Calculated properties

Within rev-vdW-DF2, PdSeS (Pca21, #29) is found to have a formation energy of -0.3 eV per atom. NaCl-type zirconium monoarsenide was studied in PBEsol, where its formation energy equals -1.2 eV per atom. Within PBEsol+D3, In2GaAs3 (I-4m2, #119) is found to have a formation energy of -0.2 eV per atom. NbReTe4 (P-6m2, #187) was studied in PET-OMAD-S (machine-learned potential) (remark: doubtful: it includes the strain energy of another functional's geometry), where its formation energy equals -0.1 eV per atom. Within PET-OMat-S (machine-learned potential), NiCuSe2S2 (P2/m) is found to have a formation energy of -0.2 eV per atom. VCuBr2F (P2/m, #10) was studied in r2SCAN, where its formation energy equals -1.3 eV per atom. ordered Ti0.5Hf0.5Se2 (P-3m1, #164) was studied in rev-vdW-DF2, where its formation energy equals -1.2 eV per atom. Within LDA, Sc4GeO8 (C2/m, #12) is found to have a formation energy of -3.4 eV per atom. Within PET-OMat-S (machine-learned potential), ordered Sn1.5Ge1.5Pb2 (Imm2, #44) is found to have a formation energy of 0.2 eV per atom. Within revPBE, Cd5Sn (R32, #155) is found to have a formation energy of 0.0 eV per atom. ordered Zr0.8Ti0.2N (R-3m, #166) was studied in PBEsol, where its formation energy equals -1.9 eV per atom. KLiTa2O6 (Pmm2, #25) was studied in LAK (remark: doubtful: it includes the strain energy of another functional's geometry), where its formation energy equals -3.0 eV per atom. Within SevenNet-0 (machine-learned potential), CdInAlO4 (R3m) is found to have a formation energy of -1.9 eV per atom. TiSi4C5 (Imm2, #44) was studied in r2SCAN, where its formation energy equals -0.3 eV per atom. Within LDA, Ca6SnBiN2 (Fm-3m, #225) is found to have a formation energy of -1.1 eV per atom. Within PBE+D3(BJ), LaOI (lanthanum oxyiodide) (P4/nmm, #129) is found to have a formation energy of -3.0 eV per atom.